Sn$_{3}$NO$_{4}$F$_{3}$ (space group R3, no. 146)
functional: vdW-DF2
remark: doubtful
CBM effective mass: 2.60 m0

Be2Zn4S2TeSe3 (space group C2)
functional: GLLB-SC
CBM effective mass: 0.19 m0

beryllium lead zinc telluride (Be$_{2}$PbZnTe$_{4}$) (space group P3m1, no. 156)
functional: PBEsol+U
remark: doubtful: the gap is so narrow that the bands may be inverted
CBM effective mass: 0.49 m0

rubidium gallium chloride (RbGaCl$_{3}$) (space group C2/m, no. 12)
functional: r²SCAN
CBM effective mass: 0.93 m0

strontium trisulfide (space group P$\bar{4}$2$_{1}$m, no. 113)
functional: GGA-PBEsol
CBM effective mass: 0.54 m0

Th$_{3}$Te$_{3}$H$_{3}$IBr$_{2}$ (space group Cm, no. 8)
functional: MS0
remark: doubtful
CBM effective mass: 1.34 m0

potassium indium oxide (KInO$_{2}$) (space group P6$_{3}$/mmc, no. 194)
functional: LDA
CBM effective mass: 0.31 m0

Au$_{2}$HgSiSe$_{4}$ (space group I$\bar{4}$2m, no. 121)
functional: HISS
CBM effective mass: 0.06 m0

CdGa$_{4}$P$_{4}$S (space group R3m, no. 160)
functional: GGA-PBEsol
CBM effective mass: 0.14 m0

La2Al2Se3S (space group Pm)
functional: GGA-PBEsol
CBM effective mass: 0.62 m0

tantalum bismuth vanadium oxide (TaBiV$_{2}$O$_{10}$) (space group Amm2, no. 38)
functional: GGA-PBEsol
remark: doubtful: two programs disagree under PBEsol
CBM effective mass: 1.41 m0

CaZnSSe (space group Pmm2, no. 25)
functional: r²SCAN
CBM effective mass: 0.24 m0

NaSr$_{2}$AcTeSe$_{3}$ (space group Pm, no. 6)
functional: r²SCAN
CBM effective mass: 0.46 m0

magnesium cadmium zinc sulfide (MgCd$_{2}$Zn$_{3}$S$_{6}$) (space group P3m1, no. 156)
functional: r2SCAN+D3(BJ)-ATM
CBM effective mass: 0.20 m0

barium yttrium gold telluride (BaYAuTe$_{3}$) (space group Cmcm, no. 63)
functional: GGA-PBEsol
CBM effective mass: 0.60 m0

cesium scandium sulfide (CsScS$_{2}$) (space group R$\bar{3}$m, no. 166)
functional: LAK
CBM effective mass: 0.54 m0

In4SnO8 (space group C2/m)
functional: LDA
CBM effective mass: 0.20 m0

cesium rubidium indium oxide (CsRbIn$_{2}$O$_{2}$) (space group Cm, no. 8)
functional: r2SCAN+D3(BJ)
CBM effective mass: 0.46 m0

potassium magnesium tin telluride (K$_{2}$MgSnTe$_{4}$) (space group I$\bar{4}$2m, no. 121)
functional: r²SCAN
CBM effective mass: 0.40 m0

GaBP2 (space group P-4m2)
functional: PBEsol+D3
CBM effective mass: 0.25 m0

Pb$_{2}$TeCl$_{2}$ (space group P$\bar{3}$m1, no. 164)
functional: WC
CBM effective mass: 0.28 m0

In4GaP5 (space group Imm2)
functional: r2SCAN+rVV10
CBM effective mass: 0.08 m0

lithium aluminum disulfide (space group I$\bar{4}$2d, no. 122)
functional: GGA-PBEsol
CBM effective mass: 0.43 m0

magnesium selenate (space group I$\bar{4}$, no. 82)
functional: r2SCAN+D3(BJ)
CBM effective mass: 0.66 m0

barium magnesium telluride (Ba$_{4}$MgTe$_{5}$) (space group R$\bar{3}$m, no. 166)
functional: r²SCAN
CBM effective mass: 0.40 m0

Ga2Al2BP5 (space group R3m)
functional: HSE
CBM effective mass: 0.23 m0

magnesium zinc selenide (Mg$_{4}$ZnSe$_{5}$) (space group I4/m, no. 87)
functional: EV93
CBM effective mass: 0.32 m0

rock-salt LiCl (space group Fm-3m)
functional: WC
CBM effective mass: 0.46 m0

rocksalt cesium fluoride (space group Fm$\bar{3}$m, no. 225), +1.6% uniaxial deformation along [001]
functional: rSCAN
CBM effective mass: 0.42 m0

cadmium molybdenum nitride (Cd$_{3}$MoN$_{4}$) (space group Pmn2$_{1}$, no. 31)
functional: r2SCAN+rVV10
CBM effective mass: 1.09 m0

Ga$_{4}$PAsSb$_{2}$ (space group I$\bar{4}$, no. 82)
functional: r²SCAN
CBM effective mass: 0.05 m0

SbAsP$_{6}$ (space group R3, no. 146)
functional: r²SCAN
CBM effective mass: 0.76 m0